Computed values

r2SCAN+rVV10 predicts that BaSr$_2$Sb$_2$ (space group P$\bar{3}$m1, No. 164) has a cell volume per atom of 42.0 Å³ per atom.